nickel silicide (NiSi2) (space group Fm-3m), Al randomly substituted for Si, Si-site fraction 9%, overall site fraction 5.8/100 by LDA on PBEsol geometries -> density of states at the Fermi level 0.27 states/(eV atom)